crystal, symmetry, system, theory, remark, ΔE_sub [eV]
Cd3AsI3, Pm, "Al substituting for Cd (site 3 of 3), 1 in 12", r²SCAN+SOC, doubtful: it includes the strain energy of another functional's geometry, 0.93
hexagonal Hf3Pd3Zn2, "P63/mcm, #193", "Cu replacing Zn (CuZn), 1/8 substitution", PET-OMat-S (machine-learned potential), -, 0.41
tetragonal Nb3Au2, "I4/mmm, #139", "Ru replacing Nb (RuNb) (next to 2 Au and 12 Nb), 1/15 substitution", r2SCAN, -, 0.22
trigonal Mg4Zn4S5Te3, "P3m1, #156", "As replacing Te (AsTe) (site 3 of 3), 1/9 substitution", PBEsol, -, 0.97